Ag₃As₂Ge₅P₄ in I4̄2m, No. 121 by DFT-r2SCAN -> density 5.54 g cm⁻³, decomposition energy ΔEd (compound minus competing phases) 10 meV/atom, E_coh 3.42 eV/atom
HfNb₂S₉ in P2₁/m, No. 11 by rVV10 -> density 4.66 g cm⁻³, decomposition energy ΔEd (compound minus competing phases) 41 meV/atom, density of states at the Fermi energy 0.27 per eV per atom
Y4ZnS3 in Pm-3m by DFT-r2SCAN -> density 4.86 g cm⁻³, decomposition energy ΔEd (compound minus competing phases) 22 meV/atom, density of states at the Fermi energy 0.45 per eV per atom
CoGa in R3̄m, No. 166 by DFT-r2SCAN -> density 8.81 g cm⁻³, decomposition energy ΔEd (compound minus competing phases) 33 meV/atom, E_coh 3.94 eV/atom, density of states at the Fermi energy 0.42 per eV per atom
Nb₂Sn₃Zr₃ in P6₃/mcm, No. 193 by DFT-r2SCAN -> density 7.93 g cm⁻³, E_coh 5.47 eV/atom, density of states at the Fermi energy 0.665 per eV per atom
Mg₄YZr₃ in Im3̄m, No. 229 by DFT-r2SCAN -> density 4.14 g cm⁻³, decomposition energy ΔEd (compound minus competing phases) 127 meV/atom, E_coh 3.43 eV/atom, density of states at the Fermi energy 0.60 per eV per atom
ZnSi2 in P63/mmc by r²SCAN+D4 -> density 2.92 g cm⁻³, decomposition energy ΔEd (compound minus competing phases) 297 meV/atom, density of states at the Fermi energy 0.19 per eV per atom
B₄NScZr₂ in R3m, No. 160 by DFT-r2SCAN -> density 5.58 g cm⁻³, decomposition energy ΔEd (compound minus competing phases) 67 meV/atom, density of states at the Fermi energy 0.10 per eV per atom
altaite (PbTe) by r²SCAN+rVV10 -> density 8.10 g cm⁻³, decomposition energy ΔEd (compound minus competing phases) -228 meV/atom, E_coh 3.27 eV/atom [experiment: density = 8.16 g/cm³ (300 K), cohesive energy = 465 kJ/mol (heats of formation)]
NO₁₄SbW₃ in R3̄m, No. 166 by r²SCAN+U -> density 5.56 g cm⁻³, decomposition energy ΔEd (compound minus competing phases) 54 meV/atom
F₆Mg₂Zn in Cmmm, No. 65 by DFT-r2SCAN -> density 3.79 g cm⁻³, decomposition energy ΔEd (compound minus competing phases) 3 meV/atom, E_coh 4.55 eV/atom
Co₅Ge₅Li₃ScTiV₃ in Cm, No. 8 by r²SCAN+rVV10 -> density 6.75 g cm⁻³, decomposition energy ΔEd (compound minus competing phases) 39 meV/atom, E_coh 4.54 eV/atom
Cu₂LaLiO₄ in I4/mmm, No. 139 by r²SCAN+U -> density 5.83 g cm⁻³, decomposition energy ΔEd (compound minus competing phases) 128 meV/atom
Mg₂Pd in P6₂22, No. 180 by DFT-r2SCAN -> density 4.95 g cm⁻³, decomposition energy ΔEd (compound minus competing phases) 71 meV/atom, E_coh 2.96 eV/atom, density of states at the Fermi energy 0.38 per eV per atom
Bi₆Mo₂O₁₈Te in P1, No. 1 by DFT-r2SCAN -> density 8.38 g cm⁻³, decomposition energy ΔEd (compound minus competing phases) 18 meV/atom, E_coh 4.47 eV/atom
O₂Si in P4₁22, No. 91 by DFT-r2SCAN -> density 2.33 g cm⁻³ [experiment: O2Si (amorphous, fused quartz fiber): density = 2.2 g/cm³]